asymmetric 43.1° grain boundary (3 -15 5)/(13 -9 3) (Σ37) in fcc Rh by LAK + Landauer transport (remark: the same calculation in r2SCAN missed its lab check) => Sharvin-corrected specific resistance 0.401 fΩ m², mean reflection coefficient for electrons arriving from the (3 -15 5) grain 49.2 %, mean reflection coefficient for electrons arriving from the (13 -9 3) grain 48.1 %, Landauer–Büttiker conductance per unit area 1.212 ×10¹⁵ S/m²
sapphire (Al2O3), magnesium at an interstitial site by DD-RSH-CAM (remark: a lower state may be missing; the host's gap may be too wide; this method missed its lab check) => (2+/1+) charge transition level above the VBM 8.95 eV, (2+/1+) charge transition level below the CBM 1.03 eV, (1+/0) charge transition level above the VBM 9.19 eV, (1+/0) charge transition level below the CBM 0.79 eV
bare ruthenium(0001), reaction AlMe3 → AlMe2* + Me* (AlMe3 = trimethylaluminium) at a full inhibitor layer of acetic acid (bound by AcOH → C2H3O2* + ½ H2; 7.6 per nm²), supercell area of 1.57 nm² by rev-vdW-DF2//r²SCAN+rVV10 (remark: not checked against measurements; from a constrained structure, not a true saddle; the inhibitors move aside, over an unknown barrier) => ΔE‡ relative to the separated reactants 2.82 eV, activation energy from the adsorbed state 3.44 eV
monolayer GeS (SnS type), at -2% biaxial strain, uniform polarization reversal at fixed lattice, s is the path length over all atoms by r²SCAN+rVV10 (remark: not checked against measurements; the gap closes away from the polar form, so it's sensitive to the k-mesh) => ΔE(s = 0 → 0.19 Å) 66.7 meV per 4-atom cell, ΔE(s = 0 → 0.4 Å) 345.8 meV per 4-atom cell, ΔE(s = 0 → 0.64 Å) 548.4 meV per 4-atom cell, ΔE(s = 0 → 0.98 Å) 307.9 meV per 4-atom cell, ΔE(s = 0 → 1.35 Å) 253.2 meV per 4-atom cell
first transition state in the aqueous cleavage of the Si-N bond of SiF-NH at a corner of the cage Si4(NH)6, whose other corners bear H (a cluster model of silicon nitride) by HF2⁻, 3 further explicit waters, etchant at 1 mol/L, associative path; at this point: Si-F forms and H transfer by B3LYP-D4/C-PCM => internuclear distance of the scissile Si–N bond to the leaving group 1.729 Å, imaginary frequency magnitude 145 cm-1, interatomic distance r(Si-F) for the developing bond 2.313 Å, angle between the incoming and leaving groups at the reaction center 81 °
lone zirconium atom on a free-standing one-layer 1H-MoS2 membrane with one vacant S column (two S atoms missing), as adsorbed, periodic sheet model with 79 atoms by HSE06+rVV10 on r²SCAN+rVV10 geometries => highest occupied molecular orbital (HOMO) energy with respect to the vacuum on the atom's side of the sheet -5.84 eV, energy of the lowest unoccupied state referenced to the atom-side vacuum level -4.08 eV
ScAl (space group Pm-3m), interstitial O, most stable site, O next to 2 Al and 4 Sc by DFT-r2SCAN (remark: rough, from a coarse k-mesh) => Ω_rel 0.1 Å3
gaseous MgBr, name: magnesium monobromide by binary-encounter-Bethe (BEB) theory on Hartree-Fock orbitals with an ωB97M-V threshold (remark: not checked against measurements) => maximum total electron ionization cross section σ_max 7.92 Å², energy of the electron-impact ionisation cross-section maximum 48 eV
cubic Ge (space group Fd-3m), 90° Lomer dislocation, Burgers vector 1/2⟨110⟩, line along ⟨110⟩, glide plane (001), core structure: 5/7 ring, dipole array with cores 20 Å apart by DFT-r2SCAN (remark: not checked against measurements; the cell has little or no gap, so it may not be converged; the crystal between the cell's cores is strongly sheared) => lower end of the bond-angle range in the core region 97 °, upper limit of the bond-angle range at the core 129 °
first-order saddle point on the gas-phase potential energy surface for SiCl(CH3)3 + C6H5OH → Si(CH3)3(OC6H5) + HCl, singlet path; second reactant: a molecular model of a phenolic hydroxyl; surface modeled: an oxidised carbon mask, or a resist by ωB97X-D3(BJ) => H···Cl separation in the nascent bond 1.95 Å, forming-bond H-Cl Mayer BO 0.18
amorphous Ga-Zn-O with Ga:Zn = 5:1, H atom (neighbours Ga at 1.67 Å (which has 3 O), Ga at 1.88 Å (3 O); nearest O at 2.71 and 2.72 Å) at an O vacancy holding one H (charge 0; as H on metal; the missing O was bonded to 3 Ga; nearest metals Ga at 1.8 Å, Ga at 1.9 Å, Ga at 2.8 Å, Ga at 2.9 Å and Zn at 3.4 Å) by DFT-r2SCAN (remark: not checked against measurements; a learned potential made the glass; the structure isn't a minimum in HSE06; this form is never the stable one in HSE06) => ¹H Fermi contact hyperfine coupling 87 MHz, ¹H hyperfine coupling tensor principal component (smallest in magnitude) 79.0 MHz, ¹H hyperfine interaction along the principal axis of second-strongest coupling 80.0 MHz, A_max(¹H) (hyperfine principal value of largest magnitude) 102 MHz
extra H atom at an interstitial site near the amorphous HfO2/amorphous InGa3Zn2O8 interface, 1.4 Å from interface 1 in a-InGa3Zn2O8, bonded to 1 O for q = +1 and to 1 In + 1 Zn for q = -1 by DFT-r2SCAN (remark: one site in one model; shallow levels aren't counted) => stable charge state q for any EF in the a-InGa3Zn2O8 gap 1 e